Computed values

r2SCAN predicts that Pd₂B (space group No. 58) (-3.6% biaxial (100) strain at constant perpendicular cell length) has an electronic density of states near the Fermi level (within about 0.2 eV) of 0.232 states/eV per atom, a strain-induced change in total energy of 44.83 meV/atom and an average of the two in-plane principal stresses (tension taken as positive) of -17.23 GPa.
LDA predicts that ScCu4Al (space group F-43m) has an atomic volume of 12.9 Å³/atom.